First-principles data

formula & symmetry & method & bulk modulus [GPa] \\
\hline
tetragonal BaCdCl4 & I41/a & r²SCAN+rVV10 & 31 \\
cubic HfN8Zr7 & Fm-3m & r2SCAN meta-GGA & 266 \\
tetragonal Te2Ti3 & I4/mmm & r2SCAN meta-GGA & 39 \\
HfCr2 & Fd-3m & r2SCAN meta-GGA & 63 \\
tetragonal IrTiZr & P4/nmm & r2SCAN meta-GGA & 170 \\
cubic AlLiMgPt & F-43m & GGA-PBEsol & 102 \\
tetragonal Cu15La16Sb32V & I-42m & r²SCAN+rVV10 & 73 \\
hexagonal B2CaPd8Y & P6/mmm & r2SCAN meta-GGA & 146 \\
triclinic Ca3NiSr & P-1 & r²SCAN+rVV10 & 20 \\
Y2Co3Si & R-3m & r2SCAN meta-GGA & 115 \\
tetragonal CsOSe2Ti2 & P4/mmm & r2SCAN meta-GGA & 52 \\
rhombohedral Ag3InLi & R-3m & r2SCAN meta-GGA & 70 \\
PbFCl-type zirconium oxide sulfide & - & r2SCAN meta-GGA & 179 \\
monoclinic Ag2MgSe4Si & Pc & r²SCAN+rVV10 & 54 \\
monoclinic Bi3CeS6 & P21/m & r²SCAN+rVV10 & 47 \\
tetragonal Hg2MgPd5 & I4/mmm & r2SCAN meta-GGA & 140 \\